| Formula | Symmetry | Functional | Result |
|---|---|---|---|
| Sc2MnCo3 | P63/mmc, no. 194 | r²SCAN | average Bader volume of Sc 11.0 Å3; average Bader volume of Mn 15.2 Å3; average Bader volume of Co 16.3 Å3 |
| Rb2YInI6 | R3, no. 146 | r²SCAN+rVV10 | average Bader volume of Rb 32.2 Å3; average Bader volume of Y 15.9 Å3; average Bader volume of In 31.1 Å3; average Bader volume of I 56.1 Å3 |
| Y2ScMg6 | P6/mmm, no. 191 | r²SCAN | average Bader volume of Y 25.1 Å3; average Bader volume of Sc 23.5 Å3; average Bader volume of Mg 20.1 Å3 |
| Fe3VSb2(PO4)6 | P1, no. 1 | r²SCAN+U | average Bader volume of Fe 7.7 Å3; average Bader volume of V 8.0 Å3; average Bader volume of Sb 20.3 Å3; average Bader volume of P 2.8 Å3; average Bader volume of O 15.7 Å3 |